{"formula": "ferroelectric orthorhombic HfO₂", "case": "Mg_Hf-F_O associate, charge 0, spin 1/2, on the O site with 3 Hf at a mean 2.10 Å, about C1 symmetry, nucleus: Hf with 7 O at 2.02 to 2.27 Å, 2.27 Å from the atom with the most spin", "xc": "HSE06", "remark": "this charge is never the stable one; the electron may be partly the host's own; the isotropic part lacks core polarization", "isotropic ¹⁷⁷Hf hyperfine coupling a [MHz]": -14.6, "axial ¹⁷⁷Hf hyperfine coupling b (A∥ = a + 2b) [MHz]": -0.56}
{"formula": "ordered Hf₀.₅Zr₀.₅O₂", "sg": "#7", "case": "W_Hf-Sr_Hf associate, polar orthorhombic phase, Hf and Zr in alternate (001) planes, charge -2, spin 1, about C1 symmetry, nucleus: Hf with 7 O at 2.04 to 2.24 Å, 3.47 Å from the atom with the most spin", "xc": "r2SCAN on HSE06 geometries", "remark": "hardly checked against measurements for such a metal; the isotropic part lacks core polarization", "isotropic ¹⁷⁷Hf hyperfine coupling a [MHz]": 7.17, "axial ¹⁷⁷Hf hyperfine coupling b (A∥ = a + 2b) [MHz]": 0.28}